Computed values

| compound | symmetry | case | functional | remark | result |
|---|---|---|---|---|---|
| monoclinic C12H16CdN2O8 | C2/m | - | HSE06+D3(BJ) | doubtful | reciprocal of the direction-averaged inverse hole effective mass 3.934 m_0 |
| KBiHfTiO6 | F-43m | - | HSE06 | - | calculated VBM–CBM gap 2.42 eV |
| wurtzstannite Cu2ZnGeS4 | - | +1.6% uniaxial strain along [010] | PBEsol | - | V/N 18.4 Å^3/atom |
| rhombohedral ordered InAs0.2Sb0.8 | R3m | +1.5% biaxial strain in the (0001) plane | optB88-vdW | - | V/N 36.0 Å^3/atom |
| rhombohedral Pb3Cd2Se5 | R-3m | - | r²SCAN | - | V/N 26.7 Å^3/atom |
| monoclinic Ti2RhAl5 | C2/m | - | PET-OMat-S (machine-learned potential) | - | G_Hill 49.85 GPa; VRH-averaged elastic modulus E 131.5 GPa; ν_VRH 0.319; longitudinal sound speed in the polycrystalline material 6.516 km/s; vt (polycrystal) 3.359 km/s; Debye characteristic temperature from elastic data 447.5 K |
| rhombohedral LiYbTe2 | R-3m | - | BEEF-vdW | 4f levels left out | reciprocal of the direction-averaged inverse hole effective mass 0.379 m_0; G_Hill 20.95 GPa; VRH-averaged elastic modulus E 52.25 GPa; elastic modulus C11 73.18 GPa; elastic modulus C12 19.92 GPa |
| tetragonal LuVNO | P4/mmm | +1.5% biaxial strain in the (001) plane | HSE06 | - | calculated VBM–CBM gap 2.04 eV |
| tetragonal Pb3CdSe4 | P4/mmm | -1.5% uniaxial strain along [110] | PET-MAD-S 1.6 (machine-learned potential) | - | total energy per atom referenced to zero strain 2.206 meV per atom; stress along the uniaxial loading direction (positive for tension) -1.731 GPa |
| monoclinic Ag2Al2S3Te | C2 | +1.6% uniaxial strain along [001], other dimensions held | evGW0@r2SCAN | - | calculated direct gap Eg,dir 2.909 eV |
| tetragonal ordered Mg3Ga0.5Al0.5 | P4/mmm | - | SevenNet-l3i5 (machine-learned potential) | - | B0 42 GPa |
| trigonal ScPbIO6 | P312 | - | r²SCAN | - | reciprocal of the direction-averaged inverse hole effective mass 0.684 m_0; G_Hill 38.92 GPa; VRH-averaged elastic modulus E 102.8 GPa; elastic modulus C11 197.0 GPa; elastic modulus C12 110.5 GPa |